First-principles data

Formula & Symmetry & Case & Theory & Remark & Vacuum work function [eV] \\
\hline
Ti₄NbGa₃ & I4/mmm & (100) surface plane, film 8.7 angstroms in thickness & GGA-PBEsol & - & 4.53 \\
CrRh₃ & P6₃/mmc & (0001) surface plane, film 8.4 angstroms in thickness & GGA-PBEsol & - & 5.28 \\
CaZn₂Al₂ & P4/nmm & (110) surface plane, film 6.2 angstroms in thickness & r2SCAN+D3(BJ) & - & 3.81 \\
Rh₂PdSi₂ & P4/mbm & (101) surface plane, film 10.3 angstroms in thickness & N12 & - & 4.46 \\
Mg₈Ag₆Sn & - & (101̄1) slab, about 13 Å thick, orientation given in the ordered crystal's axes, with palladium in place of the outermost silver & r²SCAN & - & 3.94 \\
Fe₂CoB₂ & P4/mbm & (101) surface plane, film 6.3 angstroms in thickness & HSE & doubtful & 4.28 \\
ordered Sr₀.₅Ca₀.₅AuZn & P3̄m1 & (112̄0) surface plane, film 6.8 angstroms in thickness & HSE12s & - & 3.27 \\
WReS₄ & - & two-dimensional crystal & GGA-PBEsol & - & 4.37 \\
Ca₃Bi₂Sb & P6₃/mcm & (101̄0) surface plane, film 21.5 angstroms in thickness & r²SCAN & doubtful & 3.87 \\
Fe3Ni2 & Pmna & (001) surface, 11.3 Å film & r²SCAN & - & 4.56 \\
V₅Ir & Cmmm & (010) surface plane, film 6.2 angstroms in thickness & HSE & - & 4.77 \\
Mg3PdAl3Ge2 & P-62m & (10-10) surface, 17.5 Å film & r²SCAN & - & 3.93 \\
Cr₈Ru₅ & - & (101̄1) slab, thickness t ≈ 8 Å & GGA-PBEsol & - & 4.55 \\
NbPd₈ & - & (100) slab, thickness ≈ 8 Å, indexed as {110} in the underlying cubic cell, Pt substituted for the outermost Pd & HSE & - & 5.44 \\
Zr₂NbTe₆ & C2/m & two-dimensional crystal, 2 layers thick & HISS & - & 4.90 \\
Ti2Ni3Si4 & Cmce & (110) surface, 4.7 Å film & WC & - & 4.54 \\
Cu₃Zn & P6₃/mmc & (0001) surface plane, film 8.4 angstroms in thickness & BEEF-vdW & - & 4.97 \\
CoNi₂ & Immm & (001) surface plane, film 7.3 angstroms in thickness & GGA-PBEsol & - & 4.63 \\
LaPdGe₂ & Cmcm & (001) surface plane, film 6.6 angstroms in thickness & r²SCAN & - & 3.79 \\
HfNiAl & P-62m & (10-10) surface, 17.7 Å film & GGA-PBEsol & - & 3.97 \\
ZrTe₂ (zirconium ditelluride) & P6₃mc & two-dimensional crystal, 2 layers thick & LDA & doubtful: the result may have an error that comes from the set-up or the analysis & 5.16 \\
Y2ZrCo2 & Immm & (100) surface, 7.5 Å film & optPBE-vdW & - & 3.40 \\
Bi₂SbTe & R3̄m & (101̄0) surface plane, film 8.0 angstroms in thickness & MS0 & - & 4.39 \\
Ti₄RuFe₃ & P4/mmm & (110) surface plane, film 6.3 angstroms in thickness & r²SCAN & doubtful & 4.59 \\
Pt₈Pd & - & (110) slab, thickness ≈ 12 Å, indexed as {100} in the underlying cubic cell, Ru substituted for the outermost Pt & r²SCAN & - & 5.21 \\
IrRh₂Pt & P4/mmm & (110) surface plane, film 9.6 angstroms in thickness & HSEsol+SOC & - & 5.50 \\
Au₄Ag & C2/m & (110) surface plane, film 10.3 angstroms in thickness & rMS-RPBEl & - & 4.71 \\
Ba₆Mg₅Ag & Cmmm & (010) surface plane, film 9.0 angstroms in thickness & GGA-PBEsol & - & 2.71 \\
La₃Ni₂N₃P₂ & I4/mmm & (100) surface plane, film 7.5 angstroms in thickness & r²SCAN & - & 2.75 \\
Ag₃Cu₂ & P4/mmm & (101) surface plane, film 11.1 angstroms in thickness & HISS & - & 4.13 \\
Mg3ZnIn & C2/m & (110) surface, 8.1 Å film & PBEsol+D3(BJ) & - & 3.54 \\
MgNi₅ & Cmmm & (010) surface plane, film 10.7 angstroms in thickness & GGA-PBEsol & - & 4.92 \\